Calculated properties

Formula, Symmetry, Case, Theory, Metastable (2−/3−) charge transition level above the VBM [eV]
monoclinic hafnium oxide, P21/c, defect pair of a scandium atom occupying a hafnium lattice site and a barium atom occupying a hafnium lattice site, PBE0, 2.48